{"formula": "orthorhombic vanadium titanium silicide VTi3Si4", "sg": "Pmmm, orthorhombic", "xc": "PBEsol", "ΔH_f [eV per atom]": -0.55}
{"formula": "monoclinic TaNb5AsP5", "sg": "Cm, monoclinic", "xc": "PBEsol", "ΔH_f [eV per atom]": -1.03}
{"formula": "orthorhombic Co3Au3Al2 intermetallic", "sg": "Fmmm, orthorhombic", "xc": "MACE-MPA-0 (machine-learned potential)", "ΔH_f [eV per atom]": -0.09}
{"formula": "tulameenite (FePt2Cu)", "xc": "PBEsol", "remark": "not the ground state", "ΔH_f [eV per atom]": -0.15}
{"formula": "RhCu", "sg": "Pm-3m", "xc": "PBE", "ΔH_f [eV per atom]": 0.16}
{"formula": "monoclinic lanthanum niobium oxide LaNbO4", "sg": "P2/c, monoclinic", "xc": "PBE", "remark": "doubtful: it includes the strain energy of another functional's geometry", "ΔH_f [eV per atom]": -3.11}
{"formula": "cubic perovskite CsTlCl3", "sg": "Fm-3m, cubic", "xc": "SevenNet-l3i5 (machine-learned potential)", "ΔH_f [eV per atom]": -1.37}
{"formula": "orthorhombic Fe3Co5 intermetallic", "sg": "Pmm2, orthorhombic", "xc": "PBE", "ΔH_f [eV per atom]": 0.03}
{"formula": "cubic barium strontium iridium oxide Ba2SrIrO6", "sg": "Fm-3m, cubic", "xc": "SevenNet-0 (machine-learned potential)", "remark": "not the ground state", "ΔH_f [eV per atom]": -2.09}
{"formula": "trigonal Zn3SeTe2", "sg": "P3m1, trigonal", "xc": "PET-OMAD-S+D3(BJ) (machine-learned potential)", "ΔH_f [eV per atom]": -0.38}
{"formula": "tetragonal ordered W0.5Mo0.5S3", "sg": "P4/mmm, tetragonal", "xc": "PBE", "ΔH_f [eV per atom]": -0.02}
{"formula": "monoclinic Hf2CN", "sg": "C2/m, monoclinic", "xc": "PBE", "ΔH_f [eV per atom]": -1.42}
{"formula": "Cd5S2Se2Te", "sg": "Imm2", "xc": "SevenNet-l3i5 (machine-learned potential)", "ΔH_f [eV per atom]": -0.59}
{"formula": "hexagonal In2MgPb intermetallic", "sg": "P63/mmc, hexagonal", "xc": "PBEsol", "ΔH_f [eV per atom]": 0.07}
{"formula": "trigonal ordered Ga0.5Al0.5As0.5Sb0.5", "sg": "P3m1, trigonal", "xc": "PBE", "ΔH_f [eV per atom]": -0.26}
{"formula": "CoSnF6", "sg": "Fm-3m", "xc": "r²SCAN+rVV10", "ΔH_f [eV per atom]": -2.47}